When CuIr (space group P-6m2) is calculated with PBEsol, the ρλ along the c-axis is 7.497 10⁻¹⁶ Ω m², the isotropic Poisson ratio (VRH) is 0.338, the longitudinal sound speed in the polycrystalline material is 4.931 km/s, the transverse elastic wave velocity in the polycrystal is 2.442 km/s and the Debye temperature from elastic constants is 346.6 K.

When Li2PbIn (space group I4/mmm) is calculated with PBE, the average volume per atom is 21 Å^3/atom.

When RuIrCo2 (space group C2/m) (-0.8% uniaxial deformation along [010]) is calculated with PBE (remark: doubtful), the net magnetic moment μ is 0.6 μ_B/atom.

We ran LDA on W6CdSnSe6 (space group P-6) and found that its density of states within about 0.4 eV of the Fermi energy is 0.322 states/eV per atom.